Simulation summary

bixbyite In<sub>2</sub>O<sub>3</sub>, (O<sub>i</sub> + Sn<sub>In</sub>) complex, charge 0, spin 1/2, on the In site with 6 O at a mean 2.19 Å, about C1 symmetry, nucleus: In with 6 O at 2.12 to 2.28 Å, 2.53 Å from the atom with the most spin by DD-PBE0 on HSE06 geometries (remark: this charge is never the stable one; the isotropic part lacks core polarization) -> isotropic part of the ¹¹⁵In hyperfine interaction -103 MHz, axial hyperfine parameter b for indium-115 (with A∥ = a + 2b) 3.39 MHz
zinc blende InP (No. 216), (v<sub>P</sub> + Sn<sub>In</sub>) complex, charge +1, spin 1/2, about Cs symmetry, nucleus: In with 3 P at 2.55 to 2.58 Å, with the most spin, mean of 2 alike by r2SCAN on HSE06 geometries (remark: this charge is never the stable one; the isotropic part lacks core polarization; in a test radical the isotropic part was over 25% off the all-electron value) -> isotropic part of the ¹¹⁵In hyperfine interaction 841 MHz, axial hyperfine parameter b for indium-115 (with A∥ = a + 2b) 49.8 MHz